{"compound": "InGaAsSb", "space_group": "Pmm2", "system": "+2.4% uniaxial strain along [100], other dimensions held", "method": "PET-OMAD-S (machine-learned potential)", "E_strain [meV/atom]": 4.315, "σ (uniaxial, tension positive) [GPa]": 1.948}
{"compound": "zirconium titanate (ZrTiO4)", "space_group": "Pmn21", "system": "-0.8% equibiaxial strain in (010)", "method": "PBEsol", "E_strain [meV/atom]": 1.406, "mean in-plane stress (negative in compression) [GPa]": -1.406}
{"compound": "willemite-II trisilicon tetranitride", "system": "biaxially strained by -1.5% in the (001) plane, cell otherwise fixed", "method": "MACE-MPA-0 (machine-learned potential)", "E_strain [meV/atom]": 8.120, "mean in-plane stress (negative in compression) [GPa]": -9.135}
{"compound": "Bi2ScIn3Sb2Te12", "system": "freestanding sheet, +3% equibiaxial in-plane strain", "method": "MACE-MPA-0 (machine-learned potential)", "E_strain [meV/atom]": 10.44, "average in-plane stress (tensile positive) [N/m]": 1.494}
{"compound": "Fe7Ni", "space_group": "C2/m", "system": "-1% equibiaxial strain in (001)", "method": "EAM (force field)", "E_strain [meV/atom]": 3.079, "mean in-plane stress (negative in compression) [GPa]": -4.328}
{"compound": "InAlPSb", "space_group": "Pmm2", "system": "-1% uniaxial strain along [001]", "method": "PBEsol", "E_strain [meV/atom]": 0.448, "σ (uniaxial, tension positive) [GPa]": -0.519}
{"compound": "titanium (Ti)", "space_group": "P6/mmm", "system": "uniaxial [11-20] strain of +0.5%", "method": "PET-OMAD-S (machine-learned potential)", "E_strain [meV/atom]": 0.170, "σ (uniaxial, tension positive) [GPa]": 0.744}
{"compound": "TiGe2O6", "space_group": "C2", "system": "-1% equibiaxial strain in (010)", "method": "PBE", "E_strain [meV/atom]": 0.918, "mean in-plane stress (negative in compression) [GPa]": -0.616}